DFT results

| formula | symmetry | theory | result |
|---|---|---|---|
| monoclinic MnSb2N4H8S4 | C2/c, monoclinic | r2SCAN+rVV10 | shear modulus 16.0 GPa; Young's modulus 40.8 GPa; Poisson ratio 0.28; density 3.28 g/cm³; hydrostatic bulk modulus 28.5 GPa; universal anisotropy index 1.1 |
| layered perovskite rubidium tetrafluoromanganate(II) | - | r2SCAN+U | electron effective mass 0.50 m_e |
| La2Pd3AuSb4 | P-4m2 | r²SCAN | plasma frequency 3.37 eV; rms Fermi velocity 5.50 ×10⁵ m/s; resistivity times mean free path 25.8 ×10⁻¹⁶ Ω m²; lowest plasma frequency 2.95 eV; highest plasma frequency 3.56 eV; resistivity times mean free path along best axis 23.1 ×10⁻¹⁶ Ω m² |
| tetragonal Rh3InGa2 | P4/mmm, tetragonal | r²SCAN | states at the Fermi level 0.27 per eV per atom |
| tetragonal CoNi3 | I4/mmm, tetragonal | r²SCAN | volume 10.6 Å³/atom |
| K2SrNpCl8 | P2/m | r2SCAN+rVV10 | hole mass (along b) 1.2 m_e; hole mass (along c) 1.5 m_e; hole mass (normal to the bc plane) 3.3 m_e |
| monoclinic KLiNbBr6 | C2/c, monoclinic | r2SCAN+rVV10 | magnetic moment 0.11 μB/atom |
| tetragonal Ba3NiO5 | I4/mcm, tetragonal | r2SCAN+U | magnetic moment 0.44 μB/atom |
| HfRuP | P-62m | r²SCAN | electrons per atom (filled shells, Hf 5d) 3.1; band centre from the Fermi level (filled shells, Hf 5d) -3.46 eV; electrons per atom (filled shells, Ru 4d) 7.3; band centre from the Fermi level (filled shells, Ru 4d) -3.01 eV; electrons per atom (filled shells, P 3p) 3.6; band centre from the Fermi level (filled shells, P 3p) -5.35 eV |
| Y2FeRh4B4 | Fmmm | r²SCAN | elastic constant (C44) 106 GPa; elastic constant (C55) 94.0 GPa; elastic constant (C66) 105 GPa |
| tetragonal WPt5Zn4 | P4/mmm, tetragonal | r²SCAN | mean Bader charge (W) 1.00 e; mean Bader charge (Pt) -0.71 e; mean Bader charge (Zn) 0.64 e |
| rhombohedral Ba3LaInSe6 | R-3c, rhombohedral | HSE | calculated band gap 2.46 eV |
| tetragonal CrNi5Pd2 | I4/mmm, tetragonal | r²SCAN | mean Bader charge (Cr) 0.86 e; mean Bader charge (Ni) -0.08 e; mean Bader charge (Pd) -0.24 e |
| trigonal KNaRuBr6 | P312, trigonal | r2SCAN+rVV10 shifted to the HSE06 gap | refractive index at 589 nm (across c) 2.32; refractive index at 589 nm (along c) 2.30 |
| monoclinic Ti3Ni2Pd2P4 | Pm, monoclinic | r²SCAN | states at the Fermi level per eV per atom of its element (Ti 3d) 0.51; states at the Fermi level per eV per atom of its element (Ni 3d) 0.22; states at the Fermi level per eV per atom of its element (Pd 4d) 0.091; states at the Fermi level per eV per atom of its element (P 3p) 0.073 |
| orthorhombic SrCeO2I | Cmcm, orthorhombic | r2SCAN+U | effective density of valence states at 300 K 6.9e+20 per cm³; distance to the next valence band of its spin 0.00 eV; distance to the valence top of the other spin 2.88 eV |
| orthorhombic Ba3Ga4Sn4 | Immm, orthorhombic | r²SCAN | states at the Fermi level per eV per atom of its element (Ba 5d) 0.43; states at the Fermi level per eV per atom of its element (Ga 4s) 0.051; states at the Fermi level per eV per atom of its element (Ga 4p) 0.22; states at the Fermi level per eV per atom of its element (Sn 5s) 0.049; states at the Fermi level per eV per atom of its element (Sn 5p) 0.22 |
| monoclinic C12H12CdI2N2 | C2/c, monoclinic | r2SCAN+rVV10 | mean Bader charge (N) -1.20 e; mean Bader charge (H) 0.18 e; mean Bader charge (Cd) 1.01 e; mean Bader charge (C) 0.03 e; mean Bader charge (I) -0.58 e |
| monoclinic RbCrP2O7 | P2_1/c, monoclinic | r2SCAN+U | electrons per atom (filled shells, O 2p) 5.0; band centre from the valence band top (filled shells, O 2p) -3.49 eV |
| monoclinic TlAlCr2O8 | C2/m, monoclinic | r²SCAN | field gradient Vzz (Tl) -9.34 ×10²¹ V/m²; field gradient's asymmetry (Tl) 0.07; field gradient Vzz (Al) 0.22 ×10²¹ V/m²; field gradient's asymmetry (Al) 0.48; quadrupole coupling size (Al) 0.778 MHz; highest NQR line (Al) 0.224 MHz |
| orthorhombic Ba2LaInSe5 | Cmc2_1, orthorhombic | r2SCAN+rVV10 | mean Bader charge (Ba) 1.46 e; mean Bader charge (La) 1.82 e; mean Bader charge (In) 1.09 e; mean Bader charge (Se) -1.17 e |
| HfRu3C | Pm-3m | r²SCAN | elastic constant (C11) 560 GPa; elastic constant (C12) 147 GPa; elastic constant (C44) 157 GPa |
| monoclinic RbSb2 | C2/m, monoclinic | r2SCAN+rVV10 | elastic constant (C44) 8.4 GPa; elastic constant (C55) 6.7 GPa; elastic constant (C66) 7.2 GPa; elastic constant (C15) 1.8 GPa; elastic constant (C25) 1.3 GPa; elastic constant (C35) -2.5 GPa |
| Al2SiSe | I-42d | r²SCAN | hole mass (in the ab plane) 0.52 m_e; hole mass (along c) 0.80 m_e |
| C2H4Li2N2O6S | P21/c | r2SCAN+rVV10 | electrons per atom (filled shells, H 1s) 0.4; band centre from the valence band top (filled shells, H 1s) -6.76 eV; electrons per atom (filled shells, S 3p) 1.5; band centre from the valence band top (filled shells, S 3p) -7.19 eV |
| tetragonal NiIr3Zn4 | I4/mmm, tetragonal | r²SCAN | volume 13.1 Å³/atom |
| rhombohedral AlTa3(PO4)6 | R3, rhombohedral | r²SCAN | field gradient Vzz (Al) 0.063 ×10²¹ V/m²; field gradient's asymmetry (Al) 0.00; quadrupole coupling size (Al) 0.224 MHz; highest NQR line (Al) 0.067 MHz |
| orthorhombic WIrPt | Imm2, orthorhombic | r²SCAN | mean Bader charge (W) 1.16 e; mean Bader charge (Ir) -0.55 e; mean Bader charge (Pt) -0.61 e |
| Ni3Sn2V(PO4)6 | R3 | r2SCAN+U | sizes of spin moments (with spin-orbit coupling, Ni) 1.71 μB; sizes of spin moments (with spin-orbit coupling, V) 0.82 μB; net spin moment (with spin-orbit coupling) 3.00 μB per formula unit |
| tetragonal CeMn2Si2 | I4/mmm, tetragonal | r²SCAN | interband ε2 (3 eV) 13; interband ε2 (5 eV) 11 |
| triclinic C22H38N2O6S2 | P-1, triclinic | r2SCAN+rVV10 | volume 8.5 Å³/atom |
| hexagonal Hf3C2P | P6_3/mmc, hexagonal | r²SCAN | reflectance (450 nm) 45 %; reflectance (550 nm) 55 %; reflectance (633 nm) 45 %; reflectance (650 nm) 45 % |